CsNaMgSe$_2$ (space group I$\bar{4}$m2); vdW-DF3-opt2; volume per atom 29.5 Å³ per atom